Calculated properties

At the r2SCAN+rVV10 with HSE06 band edges level, a silver vacancy (VAg) in kesterite AgCuZnSnSe$_{4}$ shows a transition level above valence band (0/-1) of 0.03 eV and a transition level below conduction band (0/-1) of 0.76 eV.
At the r2SCAN+rVV10 level, SrCl$_{2}$·2H$_{2}$O (C2/c) shows a layer spacing in the crystal of 5.57 Å and a shortest contact between layers of 2.29 Å.
According to r2SCAN, a (111)-oriented β-SbO$_{2}$ surface (C2/c) (O termination above O, O and SbO) has a surface energy of 0.9 J/m2.
According to r2SCAN+rVV10, a neutral Te vacancy in PtTe (R-3m) (Te-rich) has a unrelaxed formation energy of 2.57 eV and a change of net moment of 0.0 μB.